Simulation summary

Compound, Space group, Case, Functional, Remark, Smallest-magnitude principal value of the ²⁷Al hyperfine tensor [MHz], Principal ²⁷Al hyperfine coupling of second-largest magnitude [MHz], ²⁷Al principal hyperfine constant A_ii (largest in magnitude) [MHz]
α-Al2O3, -, "vanadium-for-Al substitution, charge -1, spin 3/2, about C3 symmetry, nucleus: Al with 6 O at 1.86 to 1.99 Å, 3.51 Å from the atom with the most spin, mean of 3 alike", DFT-HSE06, the isotropic part lacks core polarization, 3.49, 3.54, 5.34
wurtzite AlN, No. 186, "Ni-for-Al substitution, charge -2, spin 1/2, about Cs symmetry, nucleus: Al with 4 N at 1.83 to 1.91 Å, 3.1 Å from the atom with the most spin, mean of 2 alike", DFT-HSE06, the isotropic part lacks core polarization, 2.59, 3.61, 4.75